DFT results

Q: What does PET-MAD-S 1.6 (machine-learned potential) give for Mg$_{5}$CdY$_{8}$Ag$_{2}$ (I4/mmm)?
A: The formation energy is -0.21 eV per atom.

Task: estimate the r²SCAN result for CoRh$_{2}$Se$_{4}$ (Fd-3m).
Answer: formation energy -0.40 eV per atom